DFT results

hexagonal Ca₂RhZn₃ [P6₃/mmc]
functional: PBEsol
c33: 130.6 GPa
c44: 40.10 GPa
Voigt-Reuss-Hill Poisson ratio ν_VRH: 0.311
aggregate compressional wave velocity VP: 4.405 km/s
speed of sound (shear waves, polycrystal): 2.308 km/s
Debye temperature from elastic constants: 292.2 K

orthorhombic MoPd₂Ge₃ [Pmc2₁], neutral Mo-on-Ge antisite defect (Mo(Ge)) (next to 2 Ge, 1 Mo and 5 Pd), supercell size: 24 atoms
functional: r2SCAN+SOC
D(E) averaged from about 0.4 eV below to about 0.4 eV above EF: 0.353 states/eV per atom

cubic RuPd₇ [Fm3̄m], substitutional Mn on the Ru site (Mn(Ru)), 1 in every 4 substituted
functional: HISS
remark: doubtful: the cells may be in different spin or electronic states, so their differences needn't come from the stated change
D(E) averaged from about 0.4 eV below to about 0.4 eV above EF: 0.381 states/eV per atom

monoclinic Cu₂ZrS₃ [P2₁/m], freestanding sheet, 2 ML
functional: HISS
remark: doubtful: the cells may differ in a second way, such as a distortion that only some of them made, so their differences needn't come from the stated change
CBM depth below vacuum: 4.3 eV